DFT results

With r2SCAN, we obtain for an In atom (bonded to 6 O; to 5 O without the defect; 2.86 Å from the defect) at interstitial H (charge -1; as a hydroxyl; nearest metals Zn at 2.5 Å, Ga at 2.7 Å, Ga at 2.8 Å, Zn at 2.8 Å and In at 2.9 Å) in a-InGaZnO4 (cooling rate 3 K/ps) (remark: not checked against measurements; a learned potential made the glass; metals trap two of the electrons, and in HSE06 such forms are almost never as stable as charge +1; without the cell's charged background, about 0.2 eV higher per unit of positive charge; with the core hole its sign may differ) an initial-state chemical shift of the In 1s binding energy from its mean in the defect-free film of -0.13 eV and a ΔEB(In 1s, initial state) with respect to the same site in the defect-free cell of -0.11 eV.